Calculated properties

Within transition-state theory on RPBE//r²SCAN+rVV10, the reaction P (second layer) + Ge (top layer) → P (top layer) + Ge (second layer) (direct exchange between the top two layers; the two bonded atoms swap places directly, with no adatom or vacancy to help) on clean Si(001)-2×1, with its top layer of Ge (2.36 nm² cell) (remark: not checked against measurements) is found to have a log10 of k in 1/s for the activated step at a temperature of 400 °C of 1.0, a log10 of k in 1/s for the activated step at a temperature of 600 °C of 3.9, a log10 of k in 1/s for the activated step at a temperature of 800 °C of 5.6 and a log10 of k in 1/s for the activated step at a temperature of 1000 °C of 6.8. The reaction HfCl4 → HfCl3* + Cl* (dissociative adsorption) on bare α-Al2O3(0001) (1.37 nm² cell) was studied in rev-vdW-DF2//r²SCAN+rVV10 (remark: not checked against measurements), where its ΔE_ads before reaction (negative if bound) equals -3.94 eV, its ΔE_rxn from the separated reactants to the product equals -3.74 eV and its product energy referenced to the separated reactants, at the energetically preferred site found equals -4.07 eV. Within DD-PBE0, N on O's site in amorphous InGaZnO4 of low density (5.24 g/cm³) (at an O site originally bonded to Ga at 1.81 Å, Ga at 1.86 Å, Zn at 2.00 Å, Fermi level at the conduction band minimum, against ½N2 and ½O2) (remark: a learned potential made the glass; not checked against measurements, and a related check on crystals missed; a single hole may be bound too weakly; one site in one model) is found to have a formation energy of the defect in the 0 charge state of 4.57 eV. Within ωB97M-V//ωB97X-D3(BJ), gaseous Ni(OMe)⁻ (triplet, anion of: methoxonickel) (remark: the singlet is spin-contaminated, so the true gap is probably about twice this; a ground state's spin is unsure; an electronic state is unsure) is found to have a S–T gap E_singlet − E_triplet (without ZPVE) of 0.24 eV. A freestanding [21̄1̄0]-oriented nanowire, 0.79 nm in diameter, of VSi₂ (No. 180) (18 atoms per repeat, as V6Si12, 300 K, current along the wire) was studied in PBEsol on rescaled r²SCAN geometries (remark: not checked against measurements; partly reconstructed from the ideal cut; functionals differ widely on its moments; very sensitive to the Fermi level), where its ballistic conductance equals 2.80 G₀, its Sharvin conductance per unit cross section GSh/A equals 0.438 ×10¹⁵ S/m², its (G_bal/A)/(G_bal/A)_bulk equals 1.02 and its σ/σ_bulk in the constant relaxation time approximation with τ = τ_bulk equals 1.40. An O atom (bonded to 1 In, 1 Ga and 2 Zn; 2.72 Å from the defect) at interstitial H (charge -1; as a hydroxyl; nearest metals Zn at 2.4 Å, Zn at 2.5 Å, In at 2.6 Å, In at 2.6 Å and In at 2.7 Å) in amorphous In-Ga-Zn oxide (In:Ga:Zn = 2:1:3) was studied in DFT-r2SCAN (remark: not checked against measurements; a learned potential made the glass; metals trap two of the electrons, and in HSE06 such forms are almost never as stable as charge +1; includes a lasting rearrangement of the glass; without the cell's charged background, about 0.2 eV higher per unit of positive charge; with the core hole its sign may differ), where its initial-state O 1s core-level binding energy shift relative to the O average in the defect-free film equals 0.31 eV and its initial-state oxygen 1s core-electron binding energy minus that of the same atom without the defect equals -0.17 eV. N_O in amorphous In-Ga-Zn-O (In:Ga:Zn = 2:1:1) (at an O site originally bonded to Zn at 1.91 Å, Zn at 1.95 Å, In at 2.18 Å, In at 2.28 Å, Fermi level at the conduction band minimum, against ½N2 and ½O2) was studied in DFT-r2SCAN (remark: a learned potential made the glass; not checked against measurements, and a related check on crystals missed; one site in one model), where its formation energy of the defect in the +1 charge state equals 5.62 eV and its formation energy of the defect in the -1 charge state equals 4.20 eV. MoCl₅ on the Si(100)-(2×1):Cl surface, one Cl on every dimer atom (coverage 0.85 per nm², intact) was studied in r²SCAN+rVV10 (remark: not checked against measurements), where its ΔE_ads (negative means binding) equals -0.40 eV. an N vacancy near the interface of Al2O3 on Al0.25Ga0.75N(0001) (1.5 Å into the Al0.25Ga0.75N from interface 1, the Ga face, (0001), of Al0.25Ga0.75N against Al2O3, at a site bonded to 1 Al + 3 Ga) was studied in TASK (remark: one site in one model; the same calculation in HSE06 missed its lab check), where its effective correlation energy U for defect charge q = -1 equals 1.04 eV and its effective correlation energy U for defect charge q = -2 equals -0.04 eV. An O atom (bonded to 1 H at 0.97 Å and 3 Al at 1.91 to 1.98 Å; bonded to the added H; 1.8 Å into the amorphous Al2O3 from the interface) at interstitial H (charge +1; 1.1 Å into the amorphous Al2O3 from the interface) in a stack of a-Al₂O₃-coated a-InGaZn₄O₇ was studied in DFT-HSE06 (remark: one small model of the interface), where its q_O (IAO, ground state) equals -0.73 e. Interstitial Fe in monoclinic HfO2 (P21/c) (charge +3, 3 unpaired electrons) was studied in DFT-r2SCAN, where its on-site IFC of Fe (softest axis) equals 9.5 eV/Å², its middle eigenvalue of the on-site force-constant matrix of Fe equals 36.6 eV/Å² and its on-site force constant of Fe along the stiffest direction equals 39.0 eV/Å². The reaction [C4H7O2]* + Ru(tmm)(CO)3 → [C4H7O2]Ru(tmm)(CO)2* + CO (Ru(tmm)(CO)3 = tricarbonyl(trimethylenemethane)ruthenium) at a full inhibitor layer of butanoic acid (bound by nPrCOOH + NH2* → C4H7O2* + NH3; 4.3 per nm²) on amorphous Si3N4 with 4.3 NH2 and 4.3 NH per nm² (1.16 nm² cell, gas at 10 Pa) was studied in transition-state theory on optB88-vdW//r²SCAN+rVV10 (remark: not checked against measurements; its edge-sharing tetrahedra may be unusually reactive; one patch of a glass that a learned potential made; the slab has a lower form; with estimated vibrations), where its log10 of the net rate per site in s⁻¹ at 150 °C, ignoring competing reactions equals -18.7, its log10 of the net rate per site in s⁻¹ at 250 °C, ignoring competing reactions equals -15.2 and its log10 of the net rate per site in s⁻¹ at 350 °C, ignoring competing reactions equals -12.8. Within CCSD(T)//ωB97X-D3(BJ), Ga⁺ production in the gas phase through e⁻ + GaS → Ga⁺ + S + 2e⁻ (remark: not checked against measurements) is found to have a 0 K thermochemical threshold energy of 9.49 eV. Within PBE0-D3(BJ)//ωB97X-D3(BJ), the gas-phase dissociation CMe4 → CH2tBu + H (parent molecule: neopentane) (remark: not checked against measurements) is found to have a BDE(0 K) of 4.19 eV. chlorine on the Co sublattice at the Σ11 (113)[11̄0] symmetric tilt grain boundary in fluorite CoSi₂ (1.07 solute atoms per nm²) was studied in DFT-PBEsol (remark: not checked against measurements), where its most-stable-site segregation energy, bulk CoSi₂ same-site reference, negative when bound equals -0.82 eV. A Ga atom (neighbours O at 1.91, 1.92, 1.94, 1.96 and 1.98 Å; nearest metal Ga at 2.83 Å; 4.82 Å from the defect) at an O vacancy (charge +1; the missing O was bonded to 2 Ga and 1 Zn; nearest metals Ga at 1.6 Å, Zn at 2.0 Å, Ga at 2.5 Å, Ga at 2.8 Å and Ga at 3.2 Å) in amorphous Ga-Zn mixed oxide with a molar Ga-to-Zn ratio of 5:1 was studied in DFT-r2SCAN (remark: not checked against measurements; a learned potential made the glass; this method's Ga and In couplings were 30 to 70% too small in two measured radicals; the isotropic part lacks core polarization; this form is never the stable one in HSE06), where its Ga-69 isotropic HFCC equals 60.1 MHz, its ⁶⁹Ga hyperfine tensor eigenvalue closest to zero equals 58.4 MHz, its ⁶⁹Ga HFC tensor principal value of intermediate magnitude equals 58.5 MHz and its gallium-69 principal hyperfine parameter A of largest magnitude equals 63.4 MHz. Within LAK ΔSCF on r²SCAN geometries, a Hf atom (bonded to 6 O at 2.06 to 2.33 Å and 1 N at 2.23 Å; 2.4 Å into the amorphous HfO2 from the electrode's outer plane) in a stack of amorphous HfO2 between TaN(001) electrodes with 4.8 more O per nm² (remark: atoms' shifts narrowly missed their lab check; one small model of the interface; the stack has a lower, rebuilt form; the oxide's binding energies are probably too high) is found to have a ΔBE (Hf 4f, Fermi-referenced solid minus vacuum-referenced HfF₄ gas) of -8.40 eV. Within optB88-vdW//rev-vdW-DF2, the reaction Rh(hfac)* + H* → Rh* + Hhfac* on Rh(211) (Hhfac: hexafluoroacetylacetone (enol), hfac: hexafluoroacetylacetonate) (remark: this method puts whole depositions too far uphill) is found to have a ΔrE for separately adsorbed species of 0.19 eV. Within harmonic transition-state theory on r²SCAN+rVV10//rev-vdW-DF2, the H-transfer step from adsorbed HCO to the Mo(110) surface, HCO* → CO* + H* (remark: the same calculation in rev-vdW-DF2 missed its lab check on barriers) is found to have a log10 k_fwd (s⁻¹) at 200 °C of 7.3, a log10 k_fwd (s⁻¹) at 300 °C of 8.4, a log10 k_fwd (s⁻¹) at 400 °C of 9.2 and a log10(k_rev/s⁻¹) at 300 °C, per site at unit coverages of 5.3. Within optB88-vdW//rev-vdW-DF2, NH adsorbed on Al/Ir-terminated IrAl(110) (1.02 nm² cell) (remark: not checked against measurements) is found to have an E_f per adsorbate at 1.0 nm⁻² (average, referenced to NH₃(g) and H₂(g)) of -0.20 eV, an E_f per adsorbate at 3.9 nm⁻² (average, referenced to NH₃(g) and H₂(g)) of -0.22 eV, an E_f per adsorbate at 5.9 nm⁻² (average, referenced to NH₃(g) and H₂(g)) of -0.23 eV and an E_f per adsorbate at 7.8 nm⁻² (average, referenced to NH₃(g) and H₂(g)) of -0.18 eV. Within DFT (LDA), vacancy-compensated La-doped ZrO₂ (monoclinic, P21/c) with 12.5% La on cation sites and 3.12% vacancies on O sites (clamped to the polar phase's (001) plane at -2% biaxial strain, in its own lowest orientation, one quasi-random Zr28La4O62 cell) (remark: not checked against measurements) is found to have a theoretical Eg (counting any defect levels) of 3.54 eV. Within ωB97M-V//ωB97X-D3(BJ), gaseous W(O)Me2 (name: dimethyloxotungsten) (remark: not checked against measurements) is found to have a vertical photodetachment energy of the anion of 1.12 eV. an H2O impurity (one molecule, intact or as two OH) in amorphous 2:3:1 In-Ga-Zn oxide (at a site beside a void where it rests at charge 0 as two hydroxyls, with O bonded to Ga at 2.08 Å, In at 2.20 Å, In at 2.36 Å, and O bonded to In at 2.11 Å, In at 2.22 Å, Fermi level at the conduction band minimum, against water vapour) was studied in DD-PBE0 (remark: a learned potential made the glass; not checked against measurements, and a related check on crystals missed; without dispersion; one site in one model), where its formation energy of the defect in the 0 charge state equals -0.65 eV. the gas-phase reaction NbCl4Br → NbCl4 + Br was studied in PBE0-D3(BJ) (remark: not checked against measurements), where its ΔH_diss(298 K) of the bond equals 217.2 kJ mol⁻¹ and its molar reaction entropy Δ_rS_m at 298 K and 1 bar equals 140 J/(mol K). the gas-phase dissociative electron attachment e⁻ + GeH3Me → GeH3⁻ + CH3 was studied in B2GP-PLYP-D3(BJ)//ωB97X-D3(BJ) (remark: not checked against measurements), where its 0 K thermochemical threshold energy equals 1.76 eV. Within ωB97M-V/SMD//B3LYP-D4, the aqueous cleavage of the Si-N bond of Si(OSi(OH)3)(OH)2-NHSiH3 (a cluster model of nitride with silica on it) by HF with H3O⁺ (3 further explicit waters, etchant at 1 mol/L, its parts already together, associative path) (remark: this method missed its lab check) is found to have an electronic complexation energy (reactant complex minus separated reactants) of -69.3 kJ mol⁻¹, an electronic energy of transition state 1 (silicon–fluorine bond formation) referenced to the infinitely separated reactants of -67.9 kJ mol⁻¹, a ΔEel(separated reactants → intermediate adduct) of -114.3 kJ mol⁻¹, an Eel(TS2, Si–N cleavage) − Eel(separated reactants) of -94.6 kJ mol⁻¹ and an electronic energy of the exit-channel complex relative to the separated-reactant asymptote of -160.0 kJ mol⁻¹. Within ωB97M-V/SMD//B3LYP-D4, the intermediate in the aqueous cleavage of the In-O bond of In(OH)2(H2O)-OSn(OH)3 (a cluster model of an oxide of In, Ga, Zn or Sn, such as IGZO or ITO) by H3PO4 (3 further explicit waters, etchant at 1 mol/L, a path on which the metal first binds the new group; at this point: with the bond whole and a new group other than water on the metal) is found to have a Wiberg bond index of the In–O bond to the leaving group of 0.38, an IAO charge on the central In atom of 1.60 e and a leaving-oxygen IAO charge of -0.89 e. Within harmonic transition-state theory on rev-vdW-DF2, the reaction SiH2I2* → SiH2I* + I* on Si-terminated PtSi(011) (axes b < a < c) precovered with 6.3 Cl per nm² (1.58 nm² cell) (remark: this method missed its lab check on clean surfaces' barriers; the barrier may be too high, as the path starts above the reactants' lowest state; the layer rearranges into a higher form than its reference, and a lower one may exist) is found to have a log10 γ (reaction probability per gas-phase collision with the surface, no blocking by the layer, 300 °C) of -15.1. wurtzite AlN co-doped with Ca (8.33% of cation sites) and Hf (8.33% of cation sites) ((0001) film at 0% biaxial strain, one quasi-random Al40Ca4Hf4N48 cell) was studied in DFT-PBEsol (remark: the same calculation in r2SCAN+rVV10 missed its lab check), where its electromechanical coupling coefficient k_t² equals 10.8 %. Within DFT-r2SCAN, decohesion at a (111) layer of interstitial hydrogen atoms in Cu (No. 225) (36.17 H per nm² or 2 per primitive cell of the plane, neutral cell, cut between atomic planes 2.06 Å apart, with H on the relaxed surface after cleaving) is found to have a workfunction (of the face with H) of 4.88 eV. Within PBE0-D3(BJ)/SMD//B3LYP-D4, Ge–H bond scission by OH⁻(aq) in the Ge(GeH₃)₃-H cluster model of germanium (3 further explicit waters, etchant at 1 mol/L, direct path with no adduct) (remark: this method missed its lab check; no saddle was found, so a constrained structure stands in for it) is found to have a Gibbs energy at 25 °C of transition state 1 (Ge–O formation with Ge–H scission) with respect to the infinitely separated reactants of 130.8 kJ mol⁻¹. An O vacancy (charge +1; the missing O was bonded to 3 Ga; nearest metals Ga at 1.5 Å, Ga at 2.0 Å, Ga at 2.9 Å, Zn at 3.4 Å and Ga at 3.5 Å) in amorphous Ga-Zn mixed oxide with a molar Ga-to-Zn ratio of 2:1 was studied in DFT-HSE06 (remark: not checked against measurements; a learned potential made the glass), where its energy relative to the average of the two neighboring charge states (positive if this form is never stable) equals 1.08 eV.